First-principles data

r2SCAN+D3(BJ)+SOC predicts that a neutral Ag-on-Zn antisite in LaAg8Zn4 (C2/m) (26-atom cell) has a density of electronic states g(E) within roughly 0.4 eV on either side of the Fermi level of 0.385 states/eV per atom.